3C-SiC [F-43m], Cd on C's site, charge +1, 3 unpaired electrons, no free-carrier scattering, 1e20 defects/cm³ by HSE06 (partly with r2SCAN force constants) + T-matrix and Boltzmann transport (remark: the same calculation in r2SCAN missed its lab check on dopants that give free carriers; the defect's scattering is probably a little low; leaves out scattering by the defect's spin or reorientation; from a small supercell, whose images affect the defect strongly) → mean defect scattering rate of 2 THz phonons 6.4 ns⁻¹, mean defect scattering rate of 3 THz phonons 160 ns⁻¹, mean defect scattering rate of 4 THz phonons 22 ns⁻¹, mean defect scattering rate of 6 THz phonons 44 ns⁻¹, mean defect scattering rate of 8 THz phonons 150 ns⁻¹, mean defect scattering rate of 12 THz phonons 150 ns⁻¹
ZnInGaO₄ [#160], Si substituting for Ga, ordered host, 1×10²⁰ defects per cm³ in charge state +1, excluding free-carrier scattering by HSE06 (partly with r2SCAN force constants) + T-matrix and Boltzmann transport (remark: the same calculation in r2SCAN missed its lab check on dopants that give free carriers; the defect's scattering is probably a little low; the real, disordered material conducts heat much less well) → mean defect scattering rate of 0.5 THz phonons 0.0047 ns⁻¹, mean defect scattering rate of 1 THz phonons 0.067 ns⁻¹, mean defect scattering rate of 1.5 THz phonons 0.34 ns⁻¹, mean defect scattering rate of 2 THz phonons 1.2 ns⁻¹, mean defect scattering rate of 3 THz phonons 26 ns⁻¹, mean defect scattering rate of 4 THz phonons 11 ns⁻¹
β-Ga₂O₃ [#12], P substituting for O, threefold-coordinated O site with two tetrahedral Ga neighbors, -1 charge state, P displaced off-site, free-carrier scattering neglected, defect concentration 1×10²⁰ cm⁻³ by PBEsol (partly with r2SCAN force constants) + T-matrix and Boltzmann transport (remark: the same calculation in r2SCAN missed its lab check on dopants that give free carriers; the defect's scattering is probably a little low) → mean defect scattering rate of 1.5 THz phonons 9.7 ns⁻¹, mean defect scattering rate of 2 THz phonons 68 ns⁻¹, mean defect scattering rate of 3 THz phonons 100 ns⁻¹, mean defect scattering rate of 4 THz phonons 100 ns⁻¹, mean defect scattering rate of 6 THz phonons 96 ns⁻¹
C [Fd-3m], Li on C's site, neutral, 3 unpaired electrons, 1e20 defects/cm³ by r2SCAN + T-matrix and Boltzmann transport (remark: this method missed its lab check; leaves out scattering by the defect's spin or reorientation; rough, as an atom is too loosely held to be harmonic) → mean defect scattering rate of 4 THz phonons 10 ns⁻¹, mean defect scattering rate of 6 THz phonons 7.5 ns⁻¹, mean defect scattering rate of 8 THz phonons 120 ns⁻¹, mean defect scattering rate of 12 THz phonons 48 ns⁻¹, mean defect scattering rate of 16 THz phonons 110 ns⁻¹, mean defect scattering rate of 24 THz phonons 120 ns⁻¹
BN [F-43m], Y on B's site, neutral, 1e20 defects/cm³ by r2SCAN + T-matrix and Boltzmann transport (remark: this method missed its lab check) → mean defect scattering rate of 3 THz phonons 8.5 ns⁻¹, mean defect scattering rate of 4 THz phonons 280 ns⁻¹, mean defect scattering rate of 6 THz phonons 120 ns⁻¹, mean defect scattering rate of 8 THz phonons 71 ns⁻¹, mean defect scattering rate of 12 THz phonons 110 ns⁻¹, mean defect scattering rate of 16 THz phonons 130 ns⁻¹
zinc-blende GaAs, Re substituting for Ga, electrically neutral, 1x10^20 defects/cc by PBEsol (partly with r2SCAN force constants) + T-matrix and Boltzmann transport (remark: the same calculation in r2SCAN missed its lab check; from a small supercell, whose images affect the defect strongly) → mean defect scattering rate of 0.5 THz phonons 0.042 ns⁻¹, mean defect scattering rate of 1 THz phonons 0.88 ns⁻¹, mean defect scattering rate of 1.5 THz phonons 13 ns⁻¹, mean defect scattering rate of 2 THz phonons 38 ns⁻¹, mean defect scattering rate of 3 THz phonons 31 ns⁻¹, mean defect scattering rate of 4 THz phonons 21 ns⁻¹
rock-salt MgO, Li substituting for Mg, N_defect = 1e20 cm^-3, charge state -1, free-carrier scattering omitted by PBEsol (partly with r2SCAN force constants) + T-matrix and Boltzmann transport (remark: the same calculation in r2SCAN missed its lab check on dopants that give free carriers; the defect's scattering is probably a little low) → mean defect scattering rate of 2 THz phonons 0.11 ns⁻¹, mean defect scattering rate of 3 THz phonons 0.44 ns⁻¹, mean defect scattering rate of 4 THz phonons 1.2 ns⁻¹, mean defect scattering rate of 6 THz phonons 7.3 ns⁻¹, mean defect scattering rate of 8 THz phonons 49 ns⁻¹, mean defect scattering rate of 12 THz phonons 92 ns⁻¹
wurtzite AlN [#186], vanadium substituting for Al, neutral defect with 2 unpaired electrons, concentration 1 × 10²⁰ cm⁻³ by PBEsol (partly with r2SCAN force constants) + T-matrix and Boltzmann transport (remark: the same calculation in r2SCAN missed its lab check; leaves out scattering by the defect's spin or reorientation) → mean defect scattering rate of 2 THz phonons 0.55 ns⁻¹, mean defect scattering rate of 3 THz phonons 6.0 ns⁻¹, mean defect scattering rate of 4 THz phonons 120 ns⁻¹, mean defect scattering rate of 6 THz phonons 130 ns⁻¹, mean defect scattering rate of 8 THz phonons 71 ns⁻¹, mean defect scattering rate of 12 THz phonons 48 ns⁻¹